DFT results

La2Hf4O11 (space group R-3c, rhombohedral) | r2SCANh | formation energy -3.80 eV atom⁻¹
LiAgY2Te4 (space group P3m1, trigonal) | HSE06 | calculated direct band gap 2.36 eV | density 5.49 g/cm³ | decomposition energy (negative if stable) 15 meV atom⁻¹
Cs2LaLuO4 (space group C2/m, monoclinic) | r2SCAN | magnetization M 0.00 μB/atom
CrRu2O6 (space group P4_2/mnm, tetragonal) | r2SCAN+U | V/N 10.3 Å³/atom